{"formula": "Zn2CdMg2Se5", "sg": "I-4m2", "case": "lattice fixed to that of Mg2CdZn2S5", "xc": "B3PW91", "calculated E_gap [eV]": 3.52}
{"formula": "Y2Ga3", "sg": "Cmcm", "xc": "DFT-HSE06", "density of states within about 0.2 eV of the Fermi energy [states/eV per atom]": 0.387}
{"formula": "Pb3STe2", "sg": "Immm", "xc": "AM05", "calculated lowest direct band-gap energy E_dir [eV]": 0.490}
{"formula": "C4H8N10O8", "sg": "P-1", "case": "-1.5% biaxial strain in the (001) plane", "xc": "rVV10", "remark": "doubtful", "orientationally averaged effective hole mass (harmonic average) [m_0]": 5.193}
{"formula": "Ca3SbBrCl2", "sg": "P4/mmm", "xc": "BLYP", "calculated lowest direct band-gap energy E_dir [eV]": 1.842}
{"formula": "Bi2PbO4", "sg": "C2/m", "xc": "MACE-MPA-0 (machine-learned potential)", "mean atomic volume [Å³/atom]": 19.5}
{"formula": "Sn2TiIn3O6", "sg": "C2/m", "xc": "EV93", "density of states within about 0.4 eV of the Fermi energy [states/eV per atom]": 0.168}
{"formula": "Na3MoO4", "sg": "I-42m", "case": "on the lattice of Na3CrO4", "xc": "DFT-PBEsol", "density of states within about 0.2 eV of the Fermi energy [states/eV per atom]": 0.306, "DOS spin polarization near E_F [%]": 73.94, "maximum atom-resolved spin moment [Bohr magnetons]": 0.618}
{"formula": "NbSrNO2", "sg": "Ima2", "case": "at a pressure of 10 GPa", "xc": "MACE-MPA-0+D3(BJ) (machine-learned potential)", "mean atomic volume [Å³/atom]": 12.7}
{"formula": "Zn2MgCl6", "sg": "C2/m", "xc": "PBE0", "calculated lowest direct band-gap energy E_dir [eV]": 6.807}
{"formula": "Fe2Pt5Zn", "sg": "I4/mmm", "case": "spins ferromagnetic", "xc": "DFT (LDA)", "remark": "doubtful: it includes the strain energy of another functional's geometry", "formation enthalpy [eV/atom]": -0.24}
{"formula": "B2S2O9", "sg": "C2", "case": "at a pressure of 6 GPa", "xc": "HSE06+D3", "calculated lowest direct band-gap energy E_dir [eV]": 9.954, "orientationally averaged effective hole mass (harmonic average) [m_0]": 2.137}
{"formula": "RuSe2", "sg": "P-3m1", "xc": "rev-vdW-DF2", "density of states within about 0.2 eV of the Fermi energy [states/eV per atom]": 1.288, "Fermi velocity averaged over the Fermi surface [10⁵ m/s]": 2.744, "shear modulus (VRH average) [GPa]": 18.83, "Hill-averaged Young's modulus [GPa]": 51.43, "ΔE relative to the pyrite structure [meV/atom]": 284.1, "Poisson's ratio (Voigt–Reuss–Hill average)": 0.366}
{"formula": "Ir2RuGe", "sg": "Fm-3m", "xc": "DFT-PBEsol", "formation enthalpy [eV/atom]": 0.38}
{"formula": "Zn3Hg3Se5Te", "sg": "P3m1", "xc": "SevenNet-l3i5 (machine-learned potential)", "incompressibility [GPa]": 45}
{"formula": "Al6Ga2Mn", "sg": "P-62m", "case": "under uniaxial strain of +2% in the [0001] direction", "xc": "mBEEF", "mean atomic volume [Å³/atom]": 15.6}
{"formula": "SbI3", "sg": "C2/m", "case": "lattice fixed to that of RuI3", "xc": "rVV10", "incompressibility [GPa]": 56}
{"formula": "Ba2GeSe2S2", "sg": "P21/m", "case": "on the lattice of Ba2SiSe2S2", "xc": "evGW0@PBEsol", "calculated lowest direct band-gap energy E_dir [eV]": 3.234}
{"formula": "Al2CoPt2", "sg": "I4/mmm", "case": "lattice fixed to that of Ru2CoAl2", "xc": "DFT-PBEsol", "density of states within about 0.2 eV of the Fermi energy [states/eV per atom]": 0.927, "DOS spin polarization near E_F [%]": -68.55, "maximum atom-resolved spin moment [Bohr magnetons]": 1.557}
{"formula": "CuZn3Hg2Mg2S8", "sg": "Pm", "case": "lattice fixed to that of Mg2Hg2Zn3CdS8", "xc": "PBEsol+DMFT", "largest screened d-shell local moment in the paramagnetic phase [Bohr magnetons]": 0.071, "largest instantaneous d-shell moment m_inst [Bohr magnetons]": 0.418, "mass enhancement m*/m": 1.026}
{"formula": "Nb2Ti3C4", "sg": "C2/m", "xc": "PET-OMat-S (machine-learned potential)", "remark": "without LO-TO splitting", "top zone-centre optical mode [cm⁻¹]": 684}
{"formula": "Al2Ga5Sb7", "sg": "I-4m2", "case": "under uniaxial strain of -1.2% in the [001] direction", "xc": "DFT-r2SCAN", "conduction-band effective mass [m_0]": 0.05}
{"formula": "SnGa3Pd2Sc6", "sg": "I4mm", "xc": "DFT-HSE06", "formation enthalpy [eV/atom]": -0.76}
{"formula": "YLaO3", "sg": "P3m1", "xc": "DFT-PBEsol", "lowest Γ-point phonon frequency excluding acoustic modes (imaginary reported as negative) [cm⁻¹]": 119.6, "direction-averaged optical dielectric constant": 4.717, "zero-frequency electronic refractive index (directional average)": 2.172, "birefringence Δn (n_e − n_o)": -0.039}
{"formula": "ordered Sr0.25Ba0.75Au", "sg": "P3m1", "case": "lattice fixed to that of SrCa3Au4", "xc": "DFT-r2SCAN", "density of states within about 0.2 eV of the Fermi energy [states/eV per atom]": 0.616, "shear modulus (VRH average) [GPa]": 9.64, "Hill-averaged Young's modulus [GPa]": 25.83, "c11 [GPa]": 89.24, "c12 [GPa]": 68.44, "c13 [GPa]": 21.88}
{"formula": "LiNaB2C2", "sg": "P-6m2", "xc": "PBEsol+D3", "calculated E_gap [eV]": 0.87}
{"formula": "LaYNi4Ga2", "sg": "P-6m2", "xc": "DFT-PBEsol", "density of states within about 0.2 eV of the Fermi energy [states/eV per atom]": 0.622, "shear modulus (VRH average) [GPa]": 37.98, "Hill-averaged Young's modulus [GPa]": 100.5, "c11 [GPa]": 191.1, "c12 [GPa]": 88.00, "c13 [GPa]": 57.69}
{"formula": "PdAuSi4", "sg": "P4/mmm", "xc": "DFT-r2SCAN", "calculated E_gap [eV]": 0.00}
{"formula": "Fe3Pt12Al", "sg": "P4/mmm", "case": "+2.25% biaxial strain in the (001) plane", "xc": "EAM (force field)", "E_strain [meV/atom]": 10.10, "average in-plane normal stress (+ tensile, − compressive) [GPa]": 4.863}
{"formula": "Co2CaAs2", "sg": "I4/mmm", "xc": "SevenNet-l3i5 (machine-learned potential)", "formation enthalpy [eV/atom]": -0.64}
{"formula": "Ge10SiC", "sg": "Cm", "xc": "PET-OMAD-S (machine-learned potential)", "shear modulus (VRH average) [GPa]": 44.15, "Hill-averaged Young's modulus [GPa]": 110.7, "Poisson's ratio (Voigt–Reuss–Hill average)": 0.253, "estimated Vickers hardness (empirical correlation) [GPa]": 6.666, "polycrystalline longitudinal elastic wave velocity v_l [km s⁻¹]": 5.072, "transverse elastic wave velocity in the polycrystal [km s⁻¹]": 2.915}
{"formula": "BiBaSbO6", "sg": "P312", "xc": "DFT-r2SCAN", "formation enthalpy [eV/atom]": -1.83}